Simulation summary

Calculations on the B$_{C}$–Ge$_{C}$ center in C (Fd$\bar{3}$m) (charge 0, spin 1/2, about C3v symmetry, nucleus: C with 3 C at 1.51 to 1.52 Å and 1 Ge at 1.78 Å, 2.97 Å from the atom with the most spin, mean of 3 alike) with PBEsol on HSE06 geometries yield an isotropic ¹³C hyperfine coupling constant of 2.83 MHz, a b(¹³C) (where A∥ = a + 2b) of 3.73 MHz and an atomic spin population (Voronoi partitioning) of 0.027 electrons.

With PBEsol on HSE06 geometries, we obtain for the Sc$_{Si}$–C$_{i}$ center in 4H-SiC (4H polytype, charge 0, spin 1/2, on the quasi-cubic site of Si, about Cs symmetry, nucleus: C with 3 Si at 1.81 to 1.83 Å and 1 Sc at 2.11 Å, 3.03 Å from the atom with the most spin) an isotropic ¹³C hyperfine coupling constant of 4.57 MHz, a b(¹³C) (where A∥ = a + 2b) of 4.06 MHz and an atomic spin population (Voronoi partitioning) of 0.041 electrons.